Simulation summary

[r²SCAN] orthorhombic SrMn₂P₂O₁₀ (Fddd, #70): largest spin moment on one atom = 3.370 μB